Computed values

1. InGaSe3, Pb_In defect in a sheet, 25% Pb doping: rev-vdW-DF2 N(E) within ~0.4 eV of E_F 0.136 states/eV per atom
2. BaCu (P6_3/mmc, No. 194), (10-10) surface, 3.9 Å slab: DFT (LDA) N(E) within ~0.2 eV of E_F 0.722 states/eV per atom
3. delta-AuSn, (11-20) surface, 6.5 Å slab: PW91 N(E) within ~0.2 eV of E_F 0.692 states/eV per atom
4. HfSeTe (P3m1, No. 156), Sb_Se defect, sublattice concentration 1/9: DFT (LDA) (remark: doubtful: it includes the strain energy of another functional's geometry) energy of substitution 2.05 eV